First-principles data

interstitial H atom beneath the Ru(0001) surface, 1.7 H atoms/nm², most stable site 2.15 to 4.3 Å deep
functional: BEEF-vdW on rescaled rev-vdW-DF2 geometries
incorporation energy of H with μ_H = ½ E(H2) (gas-phase molecule, negative if exothermic): 0.53 eV